Calculated properties

CdMg₃Te₄ (space group P-43m), Sr_Mg defect, an ordered alloy by DD-RSH-CAM (remark: this charge state isn't settled) → nearest-neighbour distance dNN of Sr (neighbour: Te), charge 0 3.14 Å, distance of the Sr atom from the lattice site, charge 0 0.03 Å